Calculated properties

Q: What does DFT-r2SCAN give for CaBe2Ge2-type LaNi2As2?
A: The rigidity modulus is 58 GPa and the modulus of elasticity is 151 GPa.